Calculated properties

tetragonal In2SnPb in I-4m2 (+1% [010] uniaxial strain) was studied in GGA-PBEsol, where its lowest ω_opt(Γ) (< 0 if imaginary) equals 59.06 1/cm. Within rigid-ion Morse (force field), cubic ZnSiO3 (zinc metasilicate) in Pm-3m is found to have a G_Hill of 113.6 GPa, a Young's modulus (Voigt–Reuss–Hill average) of 290.3 GPa, a stiffness matrix element C11 of 293.9 GPa, a stiffness matrix element C12 of 179.8 GPa, a stiffness matrix element C44 of 179.7 GPa and a Hill-averaged Poisson ratio of 0.278. Within HSE06, trigonal VWSi2C4 in P3m1 (lattice parameters set to NbWSi2C4 values) is found to have a theoretical band gap of 0.00 eV. Within r²SCAN, tetragonal Ti2VB2 in P4/mbm is found to have a lattice parameter a of 5.925 angstrom, a c lattice constant of 3.155 angstrom, a D_calc of 5.046 g/cm³ and a mean distance to the closest neighbouring atom of 2.148 angstrom. Within r²SCAN, NbFeAs in F-43m is found to have a lowest ω_opt(Γ) (< 0 if imaginary) of 231.3 1/cm, a Tr(κL)/3 at 300 K of 40.19 W m⁻¹ K⁻¹ and a Tr(κL)/3 at 300 K with zero isotopic mass variance of 40.41 W m⁻¹ K⁻¹. Within r²SCAN, tetragonal HfPd2Pt in P4/mmm is found to have a DOS near EF (about ±0.4 eV) of 0.312 states/eV per atom, a highest Γ-point phonon frequency of the simulation cell of 218.0 1/cm and an enthalpy of mixing ΔH_mix from the Pm-3m end members HfPd3 and HfPt3 of -24.84 meV atom⁻¹. Sn2GeSSe5 in P3m1 was studied in LDA, where its volume per atom equals 22.9 Å3/atom. monoclinic AgHgPTe4 in Pc was studied in r²SCAN, where its volume per atom equals 31.1 Å3/atom. Within HSE06, tetragonal CaMgZn in I4mm (remark: doubtful: it relaxed to a cell whose proportions differ from the given one's by over 8%) is found to have a volume per atom of 24.6 Å3/atom. tetragonal Pt2CuZn in P4/mmm was studied in HISS, where its ΘD (elastic) equals 293.7 K. Within LDA, monoclinic Ta4Ge3P in C2 (remark: doubtful: it includes the strain energy of another functional's geometry) is found to have an enthalpy of mixing ΔH_mix from the I41md end members TaGe and TaP of 3.029 meV atom⁻¹. Within rVV10, monoclinic ordered BaI0.5Cl1.5 in Cm (remark: doubtful) is found to have an electron effective mass m* of 0.56 m_0. Within GGA-PBEsol, tetragonal Ni2AuGa in P4/mmm (biaxially strained by +2.4% in the (001) plane, cell otherwise fixed) is found to have a theoretical band gap of 0.00 eV. orthorhombic Mg2GeO4 (magnesium orthogermanate) in Imma was studied in HLE16, where its electron effective mass m* equals 0.45 m_0. Within OFR2, tetragonal BaSr2Ga in P4mm (remark: doubtful: it includes the strain energy of another functional's geometry) is found to have a ΔHf of -0.20 eV/atom. AlAsO4 in F-43m was studied in SCAN, where its theoretical band gap equals 4.77 eV.